At the r2SCAN+rVV10 level, a 6-atom zinc nucleus on the clean monoclinic HfO2(-111) surface (lowest-energy flat-lying configuration) shows a shortest Zn-Zn internuclear distance in the cluster of 2.42 angstrom, a shortest bond length to surface O of 1.97 angstrom, a net Bader charge of the cluster of 0.43 e, a net spin magnetization of the cluster by Hirshfeld partitioning of 0.0 μB and a cluster–support adhesion energy, E_adh (gas-phase cluster fixed in the adsorbed geometry as reference, positive for binding) of 3.79 eV.
At the r2SCAN+rVV10 level, Zn_5 cluster on Si(111):H with each top-layer Si atom bonded to one H (lowest-energy flat-lying configuration) (remark: the flat form isn't level) shows a shortest Zn-Zn internuclear distance in the cluster of 2.53 angstrom, a shortest bond length to surface H of 2.15 angstrom, a net Bader charge of the cluster of 0.28 e, a net spin magnetization of the cluster by Hirshfeld partitioning of 0.0 μB and a cluster–support adhesion energy, E_adh (gas-phase cluster fixed in the adsorbed geometry as reference, positive for binding) of 1.05 eV.